Simulation summary

tetragonal Ba₂Ag₄Sn₃Bi in P4̄m2
functional: DFT (r2SCAN)
formation energy: -0.41 eV atom⁻¹

TiNbNi2Cu2 in P-3m1
functional: DFT (r2SCAN)
near-Fermi-level density of states (DOS, window half-width ≈ 0.2 eV): 0.937 states/eV per atom

monoclinic Y₂FeMoCSi₂ in Cm
functional: DFT (r2SCAN)
avg. 1NN shell distance (Fe site): 1.801 Å

orthorhombic Pd₃Au₄ in Immm
functional: MACE-MPA-0 (machine-learned potential)
minimum optical phonon frequency ω_min at the Γ point (imaginary modes negative): 45.19 cm^-1